DFT results

1. (10-10) LaRu<sub>3</sub>Si<sub>2</sub> surface [P6/mmm, no. 191], top layer half a layer of LaRu, then Si: r2SCAN work function φ 2.8 eV
2. Y4Ge3 [I-43d], (211) surface, ending in half a plane of Y over Y and Ge: r2SCAN work function φ 3.0 eV
3. rock-salt YTe [Fm-3m], (111) surface, ending in half a plane of Te over Y: r²SCAN+rVV10 work function φ 4.3 eV
4. (001) Sr<sub>2</sub>ScGeSe<sub>5</sub> surface [Cmc2<sub>1</sub>, no. 36], top layer Sr, then Se: r²SCAN+rVV10 work function φ 2.4 eV
5. (100) full-Heusler Co<sub>2</sub>FeAl surface, top layer FeAl, then 2 Co: r2SCAN work function φ 3.9 eV
6. (0001) Cr<sub>2</sub>Te<sub>3</sub> surface [P-31c, no. 163], top layer 3 Te, then Cr: r2SCAN work function φ 5.6 eV
7. (111) GaCr<sub>4</sub>S<sub>8</sub> surface [F-43m, no. 216], top layer Ga, then 4 S: r2SCAN work function φ 6.3 eV
8. (0001) CaCu5-type YCo<sub>5</sub> surface, top layer YCo<sub>2</sub>, then 3 Co: r2SCAN work function φ 3.8 eV
9. (100) ZrMn<sub>4</sub>Al surface [F-43m, no. 216], top layer Zr, then 2 Mn: r2SCAN work function φ 3.5 eV
10. NdPd2O4 [I41/a, No. 88], (101) slab, terminated by O over NdO: r2SCAN work function φ 4.6 eV
11. (001) Ca<sub>5</sub>Ag<sub>3</sub> surface [I4/mcm, no. 140], top layer 2 Ca, then CaAg<sub>2</sub>: r2SCAN work function φ 2.9 eV
12. rock-salt ZrN [Fm-3m], (111) surface, ending in half a plane of Zr over N: r2SCAN work function φ 3.9 eV [measured: ZrN (Fm-3m): work function 3.9 eV]
13. BaMg2 [P63/mmc], (0001) surface, ending in Mg over Ba: r2SCAN work function φ 2.7 eV
14. (011) La<sub>3</sub>Mg<sub>2</sub>Au<sub>3</sub>Sn surface [Amm2, no. 38], top layer half a layer of La, then Au: r2SCAN work function φ 3.1 eV
15. (001) HgIn<sub>2</sub>Te<sub>2</sub> surface [P2<sub>1</sub>/m, no. 11], top layer Te, then In: r²SCAN+rVV10 work function φ 4.5 eV
16. (0001) ScAuAl<sub>4</sub>Ge<sub>2</sub> surface [R-3m, no. 166], top layer Al, then Ge: r2SCAN work function φ 4.0 eV